{"compound": "gaseous ZrCl3(acac)", "system": "name: (acetylacetonato)trichlorozirconium", "method": "G0W0@ωB97X-D3(BJ)//ωB97X-D3(BJ)", "remark": "not checked against measurements", "binding energy of occupied level 7 (counted from the highest, with levels of like energy grouped) [eV]": 11.9, "binding energy of occupied level 8 (counted from the highest, with levels of like energy grouped) [eV]": 12.2, "binding energy of occupied level 9 (counted from the highest, with levels of like energy grouped) [eV]": 12.3, "binding energy of occupied level 10 (counted from the highest, with levels of like energy grouped) [eV]": 12.7, "binding energy of occupied level 11 (counted from the highest, with levels of like energy grouped) [eV]": 12.7, "binding energy of occupied level 12 (counted from the highest, with levels of like energy grouped) [eV]": 13.7}
{"compound": "gaseous GeH2(NH2)", "system": "name: amidodihydridogermanium", "method": "G0W0@ωB97X-D3(BJ)//ωB97X-D3(BJ)", "remark": "not checked against measurements", "binding energy of occupied level 7 (counted from the highest, with levels of like energy grouped) [eV]": 13.4, "binding energy of occupied level 8 (counted from the highest, with levels of like energy grouped) [eV]": 16.8, "binding energy of occupied level 9 (counted from the highest, with levels of like energy grouped) [eV]": 17.7, "binding energy of occupied level 10 (counted from the highest, with levels of like energy grouped) [eV]": 18.1, "binding energy of occupied level 11 (counted from the highest, with levels of like energy grouped) [eV]": 26.7}
{"compound": "gaseous PCl2(SMe)", "system": "name: dichloro(methanethiolato)phosphine", "method": "G0W0@ωB97X-D3(BJ)//ωB97X-D3(BJ)", "binding energy of occupied level 7 (counted from the highest, with levels of like energy grouped) [eV]": 14.7, "binding energy of occupied level 8 (counted from the highest, with levels of like energy grouped) [eV]": 15.7, "binding energy of occupied level 9 (counted from the highest, with levels of like energy grouped) [eV]": 18.6}
{"compound": "gaseous Rh(allyl)(CO)3", "system": "name: (allyl)tricarbonylrhodium", "method": "G0W0@ωB97X-D3(BJ)//ωB97X-D3(BJ)", "remark": "not checked against measurements", "binding energy of occupied level 7 (counted from the highest, with levels of like energy grouped) [eV]": 13.4, "binding energy of occupied level 8 (counted from the highest, with levels of like energy grouped) [eV]": 13.9, "binding energy of occupied level 9 (counted from the highest, with levels of like energy grouped) [eV]": 14.9, "binding energy of occupied level 10 (counted from the highest, with levels of like energy grouped) [eV]": 15.2, "binding energy of occupied level 11 (counted from the highest, with levels of like energy grouped) [eV]": 15.7, "binding energy of occupied level 12 (counted from the highest, with levels of like energy grouped) [eV]": 15.9}
{"compound": "gaseous Pt(CO)4", "system": "name: tetracarbonylplatinum", "method": "G0W0@ωB97X-D3(BJ)//ωB97X-D3(BJ)", "remark": "not checked against measurements", "binding energy of occupied level 7 (counted from the highest, with levels of like energy grouped) [eV]": 35.3}
{"compound": "gaseous SnMeI2", "system": "name: diiodo(methyl)tin", "method": "G0W0@ωB97X-D3(BJ)//ωB97X-D3(BJ)", "remark": "not checked against measurements", "binding energy of occupied level 7 (counted from the highest, with levels of like energy grouped) [eV]": 11.0, "binding energy of occupied level 8 (counted from the highest, with levels of like energy grouped) [eV]": 11.1, "binding energy of occupied level 9 (counted from the highest, with levels of like energy grouped) [eV]": 11.3, "binding energy of occupied level 10 (counted from the highest, with levels of like energy grouped) [eV]": 11.5, "binding energy of occupied level 11 (counted from the highest, with levels of like energy grouped) [eV]": 14.8, "binding energy of occupied level 12 (counted from the highest, with levels of like energy grouped) [eV]": 15.0}
{"compound": "gaseous NbO(NH2)3", "system": "name: triamidooxoniobium", "method": "G0W0@ωB97X-D3(BJ)//ωB97X-D3(BJ)", "remark": "not checked against measurements; a structure keeps a stray imaginary mode", "binding energy of occupied level 7 (counted from the highest, with levels of like energy grouped) [eV]": 25.8, "binding energy of occupied level 8 (counted from the highest, with levels of like energy grouped) [eV]": 26.2}
{"compound": "gaseous BCl(NEt2)", "system": "name: chloro(diethylamido)boron", "method": "G0W0@ωB97X-D3(BJ)//ωB97X-D3(BJ)", "remark": "not checked against measurements", "binding energy of occupied level 7 (counted from the highest, with levels of like energy grouped) [eV]": 13.5, "binding energy of occupied level 8 (counted from the highest, with levels of like energy grouped) [eV]": 13.5, "binding energy of occupied level 9 (counted from the highest, with levels of like energy grouped) [eV]": 13.9, "binding energy of occupied level 10 (counted from the highest, with levels of like energy grouped) [eV]": 14.5, "binding energy of occupied level 11 (counted from the highest, with levels of like energy grouped) [eV]": 14.8, "binding energy of occupied level 12 (counted from the highest, with levels of like energy grouped) [eV]": 15.3}
{"compound": "gaseous BCl(OH2)", "system": "name: aquachloroboron", "method": "G0W0@ωB97X-D3(BJ)//ωB97X-D3(BJ)", "remark": "not checked against measurements", "binding energy of occupied level 7 (counted from the highest, with levels of like energy grouped) [eV]": 27.6, "binding energy of occupied level 8 (counted from the highest, with levels of like energy grouped) [eV]": 31.5}
{"compound": "gaseous MnCp(CO)2(CNMe)", "system": "name: dicarbonyl(cyclopentadienyl)(methyl isocyanide)manganese", "method": "G0W0@ωB97X-D3(BJ)//ωB97X-D3(BJ)", "remark": "not checked against measurements", "binding energy of occupied level 7 (counted from the highest, with levels of like energy grouped) [eV]": 13.1, "binding energy of occupied level 8 (counted from the highest, with levels of like energy grouped) [eV]": 13.3, "binding energy of occupied level 9 (counted from the highest, with levels of like energy grouped) [eV]": 13.8, "binding energy of occupied level 10 (counted from the highest, with levels of like energy grouped) [eV]": 13.9, "binding energy of occupied level 11 (counted from the highest, with levels of like energy grouped) [eV]": 14.6, "binding energy of occupied level 12 (counted from the highest, with levels of like energy grouped) [eV]": 14.8}
{"compound": "gaseous Ir(acac)2", "system": "name: bis(acetylacetonato)iridium", "method": "G0W0@ωB97X-D3(BJ)//ωB97X-D3(BJ)", "remark": "not checked against measurements", "binding energy of occupied level 7 (counted from the highest, with levels of like energy grouped) [eV]": 8.9, "binding energy of occupied level 8 (counted from the highest, with levels of like energy grouped) [eV]": 9.5, "binding energy of occupied level 9 (counted from the highest, with levels of like energy grouped) [eV]": 10.1, "binding energy of occupied level 10 (counted from the highest, with levels of like energy grouped) [eV]": 11.0, "binding energy of occupied level 11 (counted from the highest, with levels of like energy grouped) [eV]": 12.2, "binding energy of occupied level 12 (counted from the highest, with levels of like energy grouped) [eV]": 12.4}
{"compound": "gaseous AlH(nBu)", "system": "name: butylhydridoaluminium", "method": "G0W0@ωB97X-D3(BJ)//ωB97X-D3(BJ)", "remark": "not checked against measurements", "binding energy of occupied level 7 (counted from the highest, with levels of like energy grouped) [eV]": 12.3, "binding energy of occupied level 8 (counted from the highest, with levels of like energy grouped) [eV]": 13.1, "binding energy of occupied level 9 (counted from the highest, with levels of like energy grouped) [eV]": 13.3, "binding energy of occupied level 10 (counted from the highest, with levels of like energy grouped) [eV]": 14.0, "binding energy of occupied level 11 (counted from the highest, with levels of like energy grouped) [eV]": 14.7, "binding energy of occupied level 12 (counted from the highest, with levels of like energy grouped) [eV]": 15.9}
{"compound": "gaseous TiMeCl3", "system": "name: trichloro(methyl)titanium", "method": "G0W0@ωB97X-D3(BJ)//ωB97X-D3(BJ)", "remark": "not checked against measurements", "binding energy of occupied level 7 (counted from the highest, with levels of like energy grouped) [eV]": 15.0, "binding energy of occupied level 8 (counted from the highest, with levels of like energy grouped) [eV]": 22.6, "binding energy of occupied level 9 (counted from the highest, with levels of like energy grouped) [eV]": 24.7}
{"compound": "gaseous SO(OH)", "system": "name: hydroxooxosulfur", "method": "G0W0@ωB97X-D3(BJ)//ωB97X-D3(BJ)", "remark": "not checked against measurements", "binding energy of occupied level 7 (counted from the highest, with levels of like energy grouped) [eV]": 15.2, "binding energy of occupied level 8 (counted from the highest, with levels of like energy grouped) [eV]": 16.3, "binding energy of occupied level 9 (counted from the highest, with levels of like energy grouped) [eV]": 16.3, "binding energy of occupied level 10 (counted from the highest, with levels of like energy grouped) [eV]": 17.8, "binding energy of occupied level 11 (counted from the highest, with levels of like energy grouped) [eV]": 18.2, "binding energy of occupied level 12 (counted from the highest, with levels of like energy grouped) [eV]": 22.1}
{"compound": "gaseous TaF4(NHMe)", "system": "name: tetrafluoro(methylamido)tantalum", "method": "G0W0@ωB97X-D3(BJ)//ωB97X-D3(BJ)", "remark": "not checked against measurements", "binding energy of occupied level 7 (counted from the highest, with levels of like energy grouped) [eV]": 15.8, "binding energy of occupied level 8 (counted from the highest, with levels of like energy grouped) [eV]": 15.8, "binding energy of occupied level 9 (counted from the highest, with levels of like energy grouped) [eV]": 16.2, "binding energy of occupied level 10 (counted from the highest, with levels of like energy grouped) [eV]": 16.7, "binding energy of occupied level 11 (counted from the highest, with levels of like energy grouped) [eV]": 17.4, "binding energy of occupied level 12 (counted from the highest, with levels of like energy grouped) [eV]": 17.6}
{"compound": "gaseous HfCl3(Me-amd)", "system": "name: trichloro(N,N'-dimethylacetamidinato)hafnium", "method": "G0W0@ωB97X-D3(BJ)//ωB97X-D3(BJ)", "remark": "not checked against measurements", "binding energy of occupied level 7 (counted from the highest, with levels of like energy grouped) [eV]": 12.4, "binding energy of occupied level 8 (counted from the highest, with levels of like energy grouped) [eV]": 12.7, "binding energy of occupied level 9 (counted from the highest, with levels of like energy grouped) [eV]": 12.8, "binding energy of occupied level 10 (counted from the highest, with levels of like energy grouped) [eV]": 13.2, "binding energy of occupied level 11 (counted from the highest, with levels of like energy grouped) [eV]": 14.4, "binding energy of occupied level 12 (counted from the highest, with levels of like energy grouped) [eV]": 14.9}